DFT results

- aluminium chloride (AlCl3), two-dimensional crystal, +2% equibiaxial in-plane strain: LDA strain-induced change in total energy 3.142 meV atom⁻¹, average in-plane stress (tensile positive) 1.058 N/m
- Sn2Ge2SeTe3 (space group Cm), -2% uniaxial strain along [001]: PBE calculated bandgap 0.25 eV
- PtNbS2Se2, two-dimensional crystal: PBEsol average distance from each atom to its closest neighbor 2.452 angstrom, vertical distance between the top and bottom atoms 3.198 angstrom, lattice constant a 3.536 angstrom, b-axis lattice constant 6.009 angstrom, Nb-site bond length averaged over the 6 nearest neighbours 2.547 angstrom
- ferroelectric LiNbO3 (space group R3c), at 3 GPa: LDA (remark: doubtful) electron band mass 1.06 mₑ